DFT results

* IrZn (space group P-6m2): DFT-r2SCAN magnetic moment 0.00 Bohr magnetons per atom
* Pd7In (space group Fm-3m): DFT (LDA) magnetic moment 0.00 Bohr magnetons per atom
* RbW2O6F (space group C2): r²SCAN+rVV10 magnetic moment 0.00 Bohr magnetons per atom
* HgSn11(C2O4)12 (space group C2): r²SCAN+rVV10 magnetic moment 0.00 Bohr magnetons per atom
* Ba6SrZnSn8O24 (space group Amm2): r²SCANh magnetic moment 0.00 Bohr magnetons per atom
* Mg2Fe3Ni9P7 (space group P21/m): DFT-r2SCAN magnetic moment 0.00 Bohr magnetons per atom
* MoN (space group Pm-3m): DFT-PBEsol magnetic moment 0.00 Bohr magnetons per atom
* VRe2N2 (space group P63/mmc): DFT-r2SCAN magnetic moment 0.00 Bohr magnetons per atom
* NaZrSb (space group P4/nmm): DFT-r2SCAN (remark: the magnetic order is undecided) magnetic moment 0.12 Bohr magnetons per atom
* Ho2Te4O11 (space group C2/c): DFT-r2SCAN (remark: 4f moments left out) magnetic moment 0.00 Bohr magnetons per atom
* BaLaZr3Os2SnS (space group I4/mmm): DFT-r2SCAN (remark: the magnetic order is undecided) magnetic moment 0.00 Bohr magnetons per atom
* Fe2SnSe5 (space group P2_1/c): r²SCAN+rVV10 magnetic moment 0.00 Bohr magnetons per atom
* CuAlF4 (space group P21/c): DFT-r2SCAN magnetic moment 0.00 Bohr magnetons per atom
* La3InHf5Se3S10 (space group C2/m): DFT-r2SCAN magnetic moment 0.00 Bohr magnetons per atom
* LaMgNi4 (space group F-43m): DFT-r2SCAN (remark: the magnetic order is undecided) magnetic moment 0.12 Bohr magnetons per atom
* orthorhombic ZnSiN2 (space group Pna2_1): r²SCAN+rVV10 magnetic moment 0.00 Bohr magnetons per atom